First-principles data

* perovskite SrZrO3 with 1 Sc for Zr and 1 interstitial H in 8 formula units, lowest arrangement found, stress-free, space group P1, pseudocubic axes a ≤ b ≤ c: LDA (remark: not checked against measurements; includes local shifts around the defects) polar displacement parallel to a averaged over zirconium sites 0.009 angstrom, average Zr polar off-centering along b 0.004 angstrom, mean Zr polar displacement ⟨u_c⟩ 0.016 angstrom
* perovskite BaZrO3 supercell of 8 formula units with 1 Ba removed and 2 H added interstitially, lowest-energy supercell configuration found, free of stress, orthorhombic Pmm2, pseudocubic cell edges a ≤ b ≤ c: r²SCAN+rVV10 (remark: not checked against measurements; includes local shifts around the defects) polar displacement parallel to a averaged over zirconium sites 0.000 angstrom, average Zr polar off-centering along b 0.058 angstrom, mean Zr polar displacement ⟨u_c⟩ 0.000 angstrom, ionic polarization calculated from formal charges 7.8 μC/cm2
* perovskite SrZrO3 supercell of 8 formula units with 1 Zr replaced by In and 1 H added interstitially, lowest-energy config. found, stress = 0, SG P1, pseudocubic a ≤ b ≤ c: LDA (remark: not checked against measurements; includes local shifts around the defects) polar displacement parallel to a averaged over zirconium sites 0.010 angstrom, average Zr polar off-centering along b 0.005 angstrom, mean Zr polar displacement ⟨u_c⟩ 0.018 angstrom, ionic polarization calculated from formal charges 2.2 μC/cm2